Calculated properties

crystal	case	method	C-Mg bond length (6 nearest Mg atoms) [Å]	C–Mg stretching force constant for the 6 nearest Mg neighbors [eV/Å²]
B1 magnesium oxide	substitutional C on the O site (C_O), neutral, 2 unpaired electrons	r2SCAN	2.17	4.4